{"formula": "β-NaS", "sg": "P63/mmc", "case": "(11-20) surface, 8.9 Å film", "xc": "HSE06 hybrid DFT", "ionization potential [eV]": 4.60}
{"formula": "Bi1 Sb1 Te3", "case": "two-dimensional structure", "xc": "PBE+D3", "ionization potential [eV]": 5.21}
{"formula": "Bi1 Sb3 Se2 Te4", "sg": "No. 8", "case": "two-dimensional structure, 1L", "xc": "PBE+D4", "ionization potential [eV]": 4.99}
{"formula": "ordered Mg0.5Zn0.5Te", "sg": "No. 156", "case": "(11-20) slab, t_film = 13.4 Å", "xc": "GGA-PBEsol", "ionization potential [eV]": 5.56}
{"formula": "ZrSe2", "case": "sheet", "xc": "r2SCAN meta-GGA", "ionization potential [eV]": 6.02}
{"formula": "As1 In3 Sb2", "sg": "No. 156", "case": "(11-20) slab, t_film = 9.0 Å", "xc": "DFT-LDA", "ionization potential [eV]": 4.79}
{"formula": "H2 Sr1", "sg": "No. 225", "case": "(111) slab, t_film = 10.2 Å", "xc": "r2SCAN meta-GGA", "ionization potential [eV]": 4.40}
{"formula": "S1 Se2 Te1 Zn4", "sg": "No. 121", "case": "(100) slab, t_film = 11.4 Å", "xc": "GGA-PBEsol", "ionization potential [eV]": 4.80}
{"formula": "Mo2 S5 Se3 W2", "case": "iodine-on-selenium substitution (ISe) (site 2 of 3) in a sheet, 16.7% I-doped", "xc": "HSEsol", "remark": "doubtful", "ionization potential [eV]": 4.68}
{"formula": "wurtzite SnC", "sg": "No. 186", "case": "(11-20) slab, hydrogen-terminated film, 5.3 Å thick", "xc": "HSE06@PBE", "ionization potential [eV]": 5.52}
{"formula": "zinc-blende Si0.5Ge0.5", "sg": "No. 216", "case": "(110) slab, hydrogen-terminated film, 15.9 Å thick", "xc": "PBE0@PBE", "ionization potential [eV]": 5.17}
{"formula": "Al1 In2 P2 Sb1", "sg": "No. 44", "case": "(010) slab, t_film = 8.6 Å", "xc": "GGA-PBE", "ionization potential [eV]": 4.62}
{"formula": "ordered Mg0.5Zn0.5O", "sg": "No. 156", "case": "(11-20) slab, t_film = 6.5 Å", "xc": "PBE0@PBE", "ionization potential [eV]": 7.66}
{"formula": "vacancy-ordered double perovskite Rb2PdCl6", "sg": "No. 225", "case": "(111) slab, t_film = 11.4 Å", "xc": "GGA-PBEsol", "ionization potential [eV]": 6.68}
{"formula": "Al1 Ga1 O3", "sg": "No. 148", "case": "(10-11) slab, t_film = 8.1 Å", "xc": "HSE06@PBE", "ionization potential [eV]": 8.62}
{"formula": "zinc-blende GaAs", "case": "(110) slab, t_film = 10.2 Å", "xc": "HSE06@PBE", "ionization potential [eV]": 5.28, "lab value": "ionisation energy = 5.47 eV (single crystal, (110) face, cleaved surface, photoelectric yield spectra)"}
{"formula": "ordered Ge0.5Si0.5O2", "sg": "No. 113", "case": "(001) slab, t_film = 11.1 Å", "xc": "PBE0@PBE", "ionization potential [eV]": 8.08}
{"formula": "Bi3SbTe6", "case": "neutral Te vacancy (site 1 of 6) in a sheet, 20-atom cell", "xc": "rSCAN", "ionization potential [eV]": 5.00}
{"formula": "Ge4Si", "sg": "C2/m", "case": "(100) surface, 17.2 Å film, hydrogen-capped", "xc": "GGA-PBEsol", "ionization potential [eV]": 4.42}
{"formula": "zinc-blende BP", "sg": "F-43m", "case": "(110) surface, 11.3 Å film", "xc": "WC", "ionization potential [eV]": 5.39}
{"formula": "ilmenite-type MgSnO3", "case": "(0001) slab, t_film = 18.6 Å", "xc": "HSE06@PBE", "ionization potential [eV]": 7.28}
{"formula": "Sb2 Te3", "case": "two-dimensional structure", "xc": "DFT-LDA", "ionization potential [eV]": 5.00}
{"formula": "γ-P3N5", "sg": "No. 44", "case": "(100) slab, t_film = 5.2 Å", "xc": "PBE0@PBE", "ionization potential [eV]": 7.97}
{"formula": "ordered GaTe0.5Se0.5", "sg": "No. 156", "case": "two-dimensional structure, 1L", "xc": "r2SCAN meta-GGA", "remark": "doubtful", "ionization potential [eV]": 5.72}
{"formula": "MoO2Br2", "sg": "Cc", "case": "sheet, 2 layers", "xc": "rev-vdW-DF2", "ionization potential [eV]": 7.00}
{"formula": "cassiterite (SnO2)", "case": "(001) slab, t_film = 4.8 Å", "xc": "vdW-DF-cx", "ionization potential [eV]": 6.32, "lab value": "SnO2 (P42/mnm): ionisation energy = 8.6 eV"}
{"formula": "pyrite-type PtSb2", "case": "(001) slab, t_film = 6.5 Å", "xc": "GGA-PBEsol", "ionization potential [eV]": 4.63}
{"formula": "Cr1 O4 Ta1", "sg": "No. 31", "case": "(100) slab, t_film = 9.1 Å", "xc": "WC", "ionization potential [eV]": 4.91}
{"formula": "alpha-cristobalite SiO2", "sg": "P43212", "case": "(100) surface, 7.6 Å film", "xc": "GGA-PBEsol", "ionization potential [eV]": 8.04, "lab value": "SiO2 (amorphous): ionisation energy = 9.4 eV"}
{"formula": "SnGeN2", "sg": "Ima2", "case": "(010) surface, 11.7 Å film", "xc": "GGA-PBE", "ionization potential [eV]": 4.46}
{"formula": "Al1 Ga1 In1 Sb3", "sg": "No. 156", "case": "(11-20) slab, t_film = 8.9 Å", "xc": "DFT-LDA", "ionization potential [eV]": 4.88}
{"formula": "In2 S2 Se1", "sg": "No. 5", "case": "(100) slab, t_film = 4.9 Å", "xc": "r2SCAN+D3(BJ)", "ionization potential [eV]": 6.28}